the aqueous conversion of [FeCl2(OH)(H2O)]⁻ (distorted tetrahedral, quintet) to [FeCl2(OH)]⁻ (trigonal planar, quintet) (balanced by liquid water) was studied in LC-ωPBE-D3(BJ)/SMD//B3LYP-D4 with no outer waters (remark: not checked against measurements), where its standard Gibbs energy change (ΔG°, 25 °C) equals 5.9 kJ/mol.

the K–Re pair (neutral atoms, isolated) (lowest-energy electronic solution found, vs. two non-interacting atoms) was studied in scalar-relativistic MP2 (remark: not checked against measurements; lacks spin-orbit coupling, which matters here; less sure, as one determinant describes the pair poorly), where its interatomic potential at 2.4 Å equals 1.514 eV, its interatomic potential at 2.6 Å equals 1.059 eV and its interatomic potential at 2.8 Å equals 0.481 eV.

Within LDA on r2SCAN+rVV10 geometries, the 180° domain wall on the (21$\bar{3}$0) plane in wurtzite Al$_{0.833}$Sc$_{0.167}$N (IDB* structure, kink-kink separation 2.5 cells, kink-mediated wall motion using the existing kinks, one random occupation of 216 sites) (remark: not checked against measurements) is found to have a σ$_{DW}$ of 238 mJ/m².

Within PBE0-D3(BJ)/SMD//B3LYP-D4, HF-facilitated water attack on cluster-modeled SiO$_2$ (Si(OSiH$_3$)$_2$(OH)-OSiH$_3$) with Si-O bond rupture in an aqueous medium (extra explicit waters: 3, etchant: 1 M, mechanism: associative) (remark: this method missed its lab check) is found to have an overall free-energy barrier ΔG‡ (25 °C, largest climb from the reactants or any earlier minimum) of 85.3 kJ/mol and a log10 k (Eyring, per bond, k in s⁻¹, 25 °C, 1 M etchant) of -2.1.

the dissociation of adsorbed CH$_3$OH into adsorbed CH$_3$O and H on CO-precovered Rh(111) (6.0 CO per nm²) (simulation cell of 1.01 nm² in the surface plane) was studied in rev-vdW-DF2 (remark: this method missed its lab check on clean surfaces' barriers), where its activation energy from the adsorbed reactant equals 1.22 eV, its activation energy of the reverse reaction from the separately adsorbed products equals 1.19 eV and its change in apparent activation energy relative to the clean surface, both measured from the gas phase equals -0.03 eV.

hexagonal CaSnZn [P6$_3$mc] (r2SCAN-relaxed structure) was studied in r²SCAN, where its average carrier speed at the Fermi level equals 5.76 ×10⁵ m/s.

Ru(acac)2 adsorbed on Ru/Si-terminated CsCl-type RuSi(110) (acac: acetylacetonate) was studied in RPBE//rev-vdW-DF2 (remark: the same calculation in rev-vdW-DF2 missed its lab check), where its formation energy taking Ru(s), CH$_4$(g), H$_2$O(g) and H$_2$(g) as the reference states equals 14.26 eV.

Within PBE0-D3(BJ), the gas-phase reaction AlH2(iPr-amd) → AlH2(CH3) + CH3CH(CH3)NCNCH(CH3)CH3 (iPr-amd: N,N'-diisopropylacetamidinate) (remark: a bond opens before this saddle, over an unknown barrier) is found to have a size of the transition state's single imaginary frequency of 430 cm-1, a length of the breaking C-C bond at the TS of 2.124 Å, a d(Al–N) at the transition state for the bond being cleaved of 3.606 Å and a d$_{TS}$(Al-C), forming bond of 2.101 Å.

Within ωB97X-D3(BJ), gaseous CH2ClCH2Cl⁻ (doublet, in loosely held pieces, anion of: 1,2-dichloroethane) is found to have a minimum Hirshfeld atomic charge q(Cl) of -0.75 e, a Hirshfeld charge of the most positive chlorine atom of -0.21 e, a lowest Hirshfeld spin population on a single Cl atom of 0.09 and a highest chlorine atomic spin population (Hirshfeld) of 0.12.

An O atom (bonded to 1 Ga and 2 Zn; 3.94 Å from the defect) at an O vacancy holding one H (charge +1; as H on metal; the missing O was bonded to 2 In and 2 Zn; nearest metals Zn at 1.8 Å, In at 2.1 Å, In at 2.3 Å, Zn at 2.5 Å and In at 3.1 Å) in amorphous 1:1:2 indium-gallium-zinc oxide was studied in r²SCAN (remark: not checked against measurements; a learned potential made the glass; without the cell's charged background, about 0.2 eV higher per unit of positive charge; with the core hole its sign may differ), where its initial-state O 1s core-level binding energy shift relative to the O average in the defect-free film equals -0.55 eV and its initial-state ΔBE(O 1s) vs. the same atom without the defect equals -0.04 eV.

wurtzite-type AlN with magnesium substituted on 25% and tantalum on 12.5% of the cation sites ((0001) film, +1% biaxial strain, one Al$_{30}$Mg$_{12}$Ta$_6$N$_{48}$ SQS) was studied in r2SCAN+rVV10, where its mean Z* of N normal to the c axis equals -2.57 e and its average Born effective charge of N along the c axis equals -2.80 e.

the C54 TiSi$_2$ (101) twin boundary with Si substituting for Ti (solute coverage 2.49 nm⁻², axes a < b < c) was studied in LAK + Landauer transport (remark: the same calculation in r2SCAN missed its lab check on pure metals' clean boundaries; may not be converged), where its ΔRA relative to the clean boundary equals 0.359 fΩ m², its Sharvin-corrected specific resistance equals 1.32 fΩ m², its mean electron reflection probability equals 46.1 % and its Landauer conductance divided by cross-sectional area equals 0.3486 ×10¹⁵ S/m².

Within rev-vdW-DF2, coherently strained Nb on Rh(100) (remark: the same calculation in r2SCAN+rVV10 missed its lab check on wetting; the program warned about an electronic state) is found to have an E$_b$(1 ML) = (E$_{slab}$ + N E$_{atom}$ − E$_{ML}$/slab)/N of 7.56 eV.

N at the coincidence interface of Ir(111) with N-terminated wurtzite AlN(000-1) (one solute atom per 0.77 nm², matched at 4:3 surface cells, rotated by 30°, AlN strained by 1% and 1%) was studied in RPBE (remark: the same calculation in r2SCAN missed its lab check; an idealized interface, with no sites tried inside the AlN), where its Rice-Wang embrittlement energy per solute atom, signed negative for embrittlers and positive for cohesion enhancers, solute ending up on the Ir fracture surface equals -2.71 eV.

polar o-ZrO$_2$ with 3.12% of the cations replaced by Ca and 1.56% of the O sites left vacant as compensation (in-plane lattice fixed to the polar phase's (111) plane at 0% biaxial strain, most stable orientation of this phase, one Zr$_{31}$CaO$_{63}$ special quasirandom structure) was studied in PBEsol (remark: not checked against measurements), where its short lattice constant of the pseudocubic cell equals 5.057 Å, its length of the middle pseudocubic axis equals 5.090 Å and its longest pseudocubic lattice parameter equals 5.258 Å.

Hf on Zn's site in ZnTe [F-43m] (in the growth that favours it most, with chemical potentials relative to the elements of -0.92 eV for Hf and -0.06 eV for Zn) was studied in r2SCAN+rVV10 with HSE06 band edges (remark: not checked against measurements), where its defect formation energy of the +2 charge state for E$_F$ at the valence band edge equals 0.18 eV, its defect formation energy of the +1 charge state for E$_F$ at the valence band edge equals 1.18 eV, its defect formation energy of the 0 charge state for E$_F$ at the valence band edge equals 2.77 eV, its defect formation energy of the -1 charge state for E$_F$ at the valence band edge equals 4.85 eV, its defect formation energy of the -2 charge state for E$_F$ at the valence band edge equals 7.02 eV and its defect formation energy at mid-gap equals 2.34 eV.

the product complex (PC) for the ligand exchange MoI$_4$(g) + Al(CH$_3$)$_3$(g) → Mo(CH$_3$)I$_3$(g) + Al(CH$_3$)$_2$I(g) (on the triplet surface) was studied in ωB97X-D3(BJ), where its r_Al–I (bond formed during the reaction) equals 2.60 Å and its Mayer bond order of the Al–I bond formed in the reaction equals 0.65.

the gas-phase dissociative electron attachment e⁻ + c-C4HF7 → C4HF6 (SMILES F[C]1C(F)C(F)(F)C1(F)F) + F⁻ (parent molecule: heptafluorocyclobutane) was studied in B2GP-PLYP-D3(BJ)//ωB97X-D3(BJ) (remark: not checked against measurements), where its thermochemical threshold at 0 K equals 1.47 eV.

Within HSE06, interstitial H in rutile TiO2 [P42/mnm] (charge 0, spin 1/2, about C1 symmetry, nucleus: Ti with 6 O at 1.97 to 2.12 Å, with the most spin) (remark: hardly checked against measurements for such a metal; much of the isotropic part may be the PAW potential's error; the orbital term is left out, and may be large) is found to have a ⁴⁷Ti hyperfine matrix eigenvalue with the smallest absolute value of 14.1 MHz, a principal titanium-47 hyperfine parameter of intermediate magnitude of 23.5 MHz, a ⁴⁷Ti principal hyperfine coupling constant (largest in magnitude) of 60.9 MHz and a core-polarization (CP) term of the ⁴⁷Ti contact hyperfine interaction of 49.8 MHz.

gaseous Se(iPr)Cl (name: chloro(isopropyl)selenium) was studied in ωB97M-V//ωB97X-D3(BJ), where its positive-ion energy change on relaxing from the neutral's geometry equals -0.10 eV and its anion relaxation energy (E$_{relaxed}$ − E$_{neutral}$ geometry) equals -1.41 eV.

polar orthorhombic (Pca21) HfO$_2$ ((111) orientation, 0% biaxial strain, uniform P reversal, +P → tetragonal → -P) was studied in r2SCAN+rVV10, where its volume per cation at the transition state equals 33.11 Å³ and its calculated VBM–CBM gap (at the transition state) equals 5.26 eV.

An N atom (bonded to H and 2 C, and to Mo of the surface; donating an H bond to O) of intact adsorbed HNMe2 on Mo(110), with half a layer of O in threefold hollows (2×1) (coverage 0.89 per nm²) was studied in PBEsol ΔSCF on r2SCAN+rVV10 geometries (remark: its lab check passed, but had no case like this), where its N 1s binding energy (referenced to the Fermi level, calibrated to one measured line) equals 400.00 eV.

the gas-phase dissociative ionization e⁻ + B(OMe) → B⁺ + OCH3 + 2 e⁻ was studied in B2GP-PLYP-D3(BJ)//ωB97X-D3(BJ) (remark: not checked against measurements), where its thermochemical threshold at 0 K equals 14.68 eV.

Cr3Si-type AsV$_3$ (r2SCAN-relaxed structure) was studied in PBEsol, where its average carrier speed at the Fermi level equals 2.65 ×10⁵ m/s.